Within N12, SrMg$_5$N$_2$Sb$_2$ (I4/mmm, No. 139) (remark: doubtful: the cell and its end members may not have kept one structure) is found to have a formation energy referenced to the Pm-3m phases of Sr$_3$NSb and Mg$_3$NSb of 65.50 meV/atom.